Formula & Space group & Functional & Remark & Net moment [μB per atom] \\
\hline
Bi$_{2}$LuO$_{4}$Cl & P4/mmm, no. 123 & r²SCAN & - & 0.00 \\
NiZr$_{5}$Sb$_{3}$ & P6$_{3}$/mcm, no. 193 & r²SCAN & - & 0.00 \\
LuPtAs & P63/mmc & r²SCAN & - & 0.00 \\
LuVO$_{4}$ (lutetium orthovanadate) & C2/m, no. 12 & HSE & - & 0.00 \\
Ba2ZnAs2 & Ibam & r²SCAN+rVV10 & - & 0.00 \\
CoHg8As7P8 & P1 & r²SCAN+rVV10 & - & 0.00 \\
ZnLa$_{3}$O & Cmcm, no. 63 & r²SCAN+rVV10 & - & 0.00 \\
AuAgSe & Cmcm, no. 63 & r²SCAN & - & 0.00 \\
Sn$_{8}$RhGe$_{7}$F$_{48}$ & Fmmm, no. 69 & r²SCAN0 & the magnetic order is undecided & 0.02 \\
Cr$_{5}$V$_{4}$ & I4/mmm, no. 139 & GGA-PBEsol & - & 0.00 \\
V$_{5}$Si$_{3}$B & P6$_{3}$/mcm, no. 193 & r²SCAN & - & 0.00 \\
Er$_{4}$O$_{4}$S$_{3}$ & Amm2, no. 38 & r²SCAN & 4f moments left out & 0.00 \\
TiV2N & P4/nmm & r²SCAN & - & 0.00 \\
Al$_{32}$Ge$_{15}$SiS$_{16}$ & P-4, no. 81 & r²SCANh & - & 0.00 \\
WC-type CrC & P-6m2 & r²SCAN & - & 0.00 \\
Ca$_{7}$SiN$_{6}$ & Pbcn, no. 60 & r²SCAN & - & 0.00 \\
LaAs2P3 & P21/m & r²SCAN+rVV10 & - & 0.00 \\
SnScH & Cmcm, no. 63 & r²SCAN & - & 0.00 \\
AuBi$_{7}$As$_{8}$S$_{24}$ & P1, no. 1 & r²SCAN+rVV10 & - & 0.00 \\
Ag8Cu8Hg8Ge7MoS32 & I-4 & r²SCAN & the magnetic order is undecided & 0.03 \\
Ca18Ga17AlSe18S27 & P3m1 & vdW-DF-cx & - & 0.00 \\
ZrHfN & P3m1, no. 156 & r²SCAN & - & 0.00 \\
BeNb$_{2}$Ge & P2$_{1}$/m, no. 11 & r²SCAN & - & 0.00 \\
Sc6Ni2Pd & P-3m1 & r²SCAN & - & 0.00 \\